First-principles data

AlAs2B [Pmn21] | AM05 | average volume per atom 17.9 Å3/atom